Simulation summary

We ran r²SCAN+rVV10 on Zr5P2Se4 [R-3m] and found that its orbital-resolved DOS at EF for Zr 4d (eV⁻¹ per Zr atom) is 0.50, its orbital-resolved DOS at EF for P 3p (eV⁻¹ per P atom) is 0.041 and its orbital-resolved DOS at EF for Se 4p (eV⁻¹ per Se atom) is 0.063.

We ran r2SCAN on CaCeY2N4 [P2/m] and found that its effective hole mass parallel to b is 0.70 m₀, its mh* at 9° from [101] is 0.83 m₀ and its mh* at 9° from [10−1] is 0.98 m₀.